Computed values

Task: estimate the r2SCAN with spin–orbit coupling result for electrons as charge carriers in AsIrSe [#29].
Answer: highest power factor over relaxation time (300 K) 6.8 ×10¹⁰ W/(m K² s), highest power factor over relaxation time (600 K) 24 ×10¹⁰ W/(m K² s) and highest power factor over relaxation time (900 K) 45 ×10¹⁰ W/(m K² s)

Q: What does r2SCAN with spin–orbit coupling give for holes in Ba2AuSb [Fm-3m] (remark: The undoped crystal's own electrons and holes change the coefficient by 10 μV/K or more up to 10¹⁹ per cm³ at 900 K, and the second set's often at heavier doping and lower temperature too. Those values hang on the gap, and on giving electrons and holes the same relaxation time. r2SCAN usually makes a gap too narrow. HSE06 gives these bands a gap of 0.90 eV)?
A: The highest power factor over relaxation time (300 K) is 30 ×10¹⁰ W/(m K² s), the highest power factor over relaxation time (600 K) is 81 ×10¹⁰ W/(m K² s) and the highest power factor over relaxation time (900 K) is 120 ×10¹⁰ W/(m K² s).

Task: estimate the r2SCAN with spin–orbit coupling result for mobile holes (h⁺) in BiLa₃O₃ [#12] (remark: The undoped crystal's own electrons and holes change the coefficient by 10 μV/K or more up to 10¹⁸ per cm³ at 600 K and up to 10¹⁹ at 900 K, and the second set's often at heavier doping and lower temperature too. Those values hang on the gap, and on giving electrons and holes the same relaxation time. r2SCAN usually makes a gap too narrow. HSE06 gives these bands a gap of 0.89 eV).
Answer: highest power factor over relaxation time (300 K) 16 ×10¹⁰ W/(m K² s), highest power factor over relaxation time (600 K) 41 ×10¹⁰ W/(m K² s) and highest power factor over relaxation time (900 K) 56 ×10¹⁰ W/(m K² s)

Q: What does r2SCAN with spin–orbit coupling give for electrons as charge carriers in S₉Sb₈Se₃ [#2]?
A: The highest power factor over relaxation time (300 K) is 11 ×10¹⁰ W/(m K² s), the highest power factor over relaxation time (600 K) is 21 ×10¹⁰ W/(m K² s) and the highest power factor over relaxation time (900 K) is 27 ×10¹⁰ W/(m K² s).